First-principles data

Y3ScC2Se2 [P3m1], (11-20) surface, 5.5 Å film
functional: HISS
conduction band minimum below the vacuum level: 2.90 eV

Fr2Te3 (francium telluride) [Cmc21, orthorhombic], (110) facet, t_film = 20.8 Å
functional: HSE06 hybrid DFT
conduction band minimum below the vacuum level: 2.92 eV

MgCdSeTe [R3m], (11-20) surface, 11.0 Å film
functional: HISS+SOC
conduction band minimum below the vacuum level: 3.40 eV

Sn2GeSi(010) surface [Pm, monoclinic], 14.8 Å slab, dangling bonds saturated with H
functional: DFT (PBEsol)
conduction band minimum below the vacuum level: 3.82 eV

Cd2HgTe3 [Cc], (010) surface, 13.8 Å film
functional: HSE06 hybrid DFT
conduction band minimum below the vacuum level: 4.07 eV

Ca2BN2Cl(001) surface [Pnma, orthorhombic], t_film = 13.4 Å
functional: TASK
conduction band minimum below the vacuum level: 1.10 eV

BaC2 (barium carbide) [C2/c, monoclinic], (010) facet, t_film = 4.7 Å
functional: HSE06 hybrid DFT
conduction band minimum below the vacuum level: 1.18 eV

RhAsTe [P213], (001) surface, 15.4 Å film
functional: HSE06 hybrid DFT
conduction band minimum below the vacuum level: 4.61 eV

Ge3O4 [Pbam], (010) surface, 8.4 Å film
functional: r2SCAN meta-GGA
conduction band minimum below the vacuum level: 3.80 eV

Al2PSb(11-20) surface [R3m, rhombohedral], t_film = 10.3 Å
functional: HSEsol
conduction band minimum below the vacuum level: 4.39 eV

La2CoMnO6 (lanthanum cobalt manganese oxide) [R-3, rhombohedral], (11-20) facet, t_film = 10.9 Å
functional: r2SCAN meta-GGA
conduction band minimum below the vacuum level: 4.41 eV

Ba2SnBi2 [Cmc21], (100) surface, 7.0 Å film
functional: DFT (PBEsol)
remark: doubtful
conduction band minimum below the vacuum level: 2.93 eV

Sr3SSe2(11-20) surface [P-3m1, trigonal], t_film = 4.3 Å
functional: r2SCAN meta-GGA
conduction band minimum below the vacuum level: 1.79 eV

RbKMnF6 [F-43m], (110) surface, 5.9 Å film
functional: r2SCAN meta-GGA
conduction band minimum below the vacuum level: 4.23 eV

K2HOCl [P21/m], (100) surface, 12.1 Å film
functional: DFT (PBEsol)
conduction band minimum below the vacuum level: 0.93 eV

CdZn2Se3 (cadmium zinc selenide) [P31m, trigonal], (10-10) facet, t_film = 18.4 Å
functional: r2SCAN meta-GGA
conduction band minimum below the vacuum level: 4.02 eV

CdI2-type CaI2, two-dimensional crystal, 4 layers thick
functional: HSE06+D3
conduction band minimum below the vacuum level: 2.44 eV

MgCd2ZnSe4 (magnesium cadmium zinc selenide) [P3m1, trigonal], (11-20) facet, t_film = 10.5 Å
functional: vdW-DF3-opt1
conduction band minimum below the vacuum level: 4.37 eV

HgGeSe [Pmn21], (110) surface, 9.9 Å film
functional: HSE12
conduction band minimum below the vacuum level: 4.13 eV

Bi3SbGa2Te9 [Cm, monoclinic], two-dimensional crystal, 1L nanosheet
functional: HSE06 hybrid DFT
remark: doubtful
conduction band minimum below the vacuum level: 4.51 eV

CuTa2O6 (copper tantalum oxide) [P-1, triclinic], (100) facet, t_film = 3.6 Å
functional: HSE06 hybrid DFT
remark: not the ground state
conduction band minimum below the vacuum level: 4.15 eV

Ba2YO3F(100) surface [P4/nmm, tetragonal], t_film = 10.8 Å
functional: r2SCAN meta-GGA
conduction band minimum below the vacuum level: 0.73 eV

Ag2CdGeSe3Te(010) surface [Cm, monoclinic], t_film = 16.8 Å
functional: HISS
conduction band minimum below the vacuum level: 4.59 eV

Sn2HgS3 [I4/mmm], (110) surface, 11.5 Å film
functional: HSE06 hybrid DFT
conduction band minimum below the vacuum level: 3.64 eV

Cs2PdS2 [Cmc21], (110) surface, 10.6 Å film
functional: HSE06 hybrid DFT
conduction band minimum below the vacuum level: 1.05 eV

YAuO [P4/nmm], (100) surface, 3.8 Å film
functional: r2SCAN meta-GGA
conduction band minimum below the vacuum level: 3.33 eV

GeSi6C(11-20) surface [R3m, rhombohedral], t_film = 3.7 Å
functional: HSE06 hybrid DFT
conduction band minimum below the vacuum level: 4.31 eV

W2Mo3S10 (tungsten molybdenum sulfide) [Cm, monoclinic], two-dimensional crystal, 1L nanosheet
functional: rVV10
conduction band minimum below the vacuum level: 4.35 eV

intermetallic FrPbBi(100) surface [Imm2, orthorhombic], t_film = 10.3 Å
functional: HSE12
conduction band minimum below the vacuum level: 2.47 eV

InAl2AsSb2(010) surface [Imm2, orthorhombic], t_film = 19.4 Å
functional: TASK
conduction band minimum below the vacuum level: 3.72 eV

AgInZrTe3 (silver indium zirconium telluride) [P21/m, monoclinic], (010) facet, t_film = 8.2 Å
functional: DFT (PBEsol)
conduction band minimum below the vacuum level: 4.31 eV

CsCl2 (cesium chloride) [I4/mmm, tetragonal], (100) facet, t_film = 9.4 Å
functional: HSE06 hybrid DFT
conduction band minimum below the vacuum level: 3.01 eV